{"formula": "C6H8IN3O2", "sg": "P-1", "xc": "r2SCAN+rVV10", "electron effective mass [m0]": 6.50}
{"formula": "CsTl2InF6", "sg": "R-3m", "xc": "r²SCAN", "electron effective mass [m0]": 0.73}
{"formula": "C2H18MgN2O12S2", "sg": "P-1", "xc": "r2SCAN+rVV10", "electron effective mass [m0]": 0.87}
{"formula": "cubic RuSe2", "xc": "r²SCAN", "electron effective mass [m0]": 0.34}